First-principles data

Cd1 Mg2 O4 Zn1 (space group P4/mmm), neutral Mg-on-Cd antisite defect, 32-atom simulation cell by HSE06@PBE -> calculated largest eigenvalue gap in the neighborhood of the Fermi level 1.833 eV, calculated occupied-unoccupied gap 1.833 eV
ordered Mg₀.₂₅Zn₀.₇₅Se (space group P4̄3m) by PBE -> calculated band gap 1.42 eV
rock-salt TiN, N-site P, substituted fraction x = 1/16 by r2SCAN -> energy of substitution 4.33 eV
RbAlHf2O6 (space group P4/mmm) by SevenNet-l3i5+D3(BJ) (machine-learned potential) -> V/N 14.4 Å^3/atom